{"formula": "Pb2Ti3O8", "sg": "C2/m, monoclinic", "xc": "LDA", "CBM effective mass [m_e]": 1.15}
{"formula": "magnesium dioxide", "sg": "Pa-3, cubic", "xc": "GGA-PBEsol", "modulus of rigidity (Hill average) [GPa]": 85.97, "Hill-averaged Young's modulus [GPa]": 213.0, "elastic stiffness c11 [GPa]": 253.2, "elastic stiffness c12 [GPa]": 77.04, "elastic stiffness c44 [GPa]": 84.60}
{"formula": "Zr2AuAg", "sg": "P4/mmm, tetragonal", "case": "in the Zr2AuZn lattice", "xc": "AM05", "N(E) within ~0.2 eV of E_F [states/eV per atom]": 1.032, "average band velocity magnitude at E_F [10⁵ m/s]": 4.575}
{"formula": "zinc-blende MgSe", "sg": "F-43m", "case": "+2.25% biaxial strain in the (111) plane", "xc": "GGA-PBEsol", "strain energy per atom [meV per atom]": 6.583, "average in-plane stress (tensile positive) [GPa]": 1.792}
{"formula": "Cs2ThSnS4", "sg": "P2/m, monoclinic", "xc": "MGGAC", "CBM effective mass [m_e]": 0.69}
{"formula": "RhAu", "sg": "I41/amd, tetragonal", "case": "in the RhPt lattice", "xc": "r2SCAN+SOC", "net magnetization [μB/atom]": 0.50}
{"formula": "CoRh3As4", "sg": "Pm, monoclinic", "xc": "PET-OMat-S (machine-learned potential)", "modulus of rigidity (Hill average) [GPa]": 58.73, "Hill-averaged Young's modulus [GPa]": 156.2, "Γ-point frequency of the computational cell's topmost phonon branch [cm^-1]": 269.4, "enthalpy of mixing ΔH_mix from the Pnma end members RhAs and CoAs [meV per atom]": 15.12, "Poisson's ratio (Voigt–Reuss–Hill average)": 0.330, "longitudinal wave velocity of the polycrystalline aggregate [km s⁻¹]": 5.068}
{"formula": "ScZrZn2", "sg": "Amm2, orthorhombic", "xc": "r²SCAN", "calculated VBM–CBM gap [eV]": 0.00}